First-principles data

r²SCAN run on TiSi2 (space group Fddd), Zn migration by the interstitial mechanism, axes a < b < c finished: magnetic moment of Zn (at the transition state) = 0.0 μB, relaxation volume (at the transition state) = 20.4 Å³, shortest Zn-Si distance (at the transition state) = 2.21 Å, shortest Zn-Ti distance (at the transition state) = 2.48 Å
r²SCAN run on Zn interstitial in a-Ti37Al27C36, largest-void insertion with ionic relaxation, mean of the per-site values (remark: a learned potential made the glass) finished: magnetic moment of Zn (at the easiest hop's saddle) = 0.0 μB, distance from Zn to its nearest atom (at the easiest hop's saddle) = 2.28 Å
r²SCAN run on Ti5Si3 (space group P63/mcm), Zn migration by the interstitial mechanism finished: magnetic moment of Zn (at the transition state) = 0.0 μB, relaxation volume (at the transition state) = 15.6 Å³, shortest Zn-Ti distance (at the transition state) = 2.27 Å, shortest Zn-Si distance (at the transition state) = 2.87 Å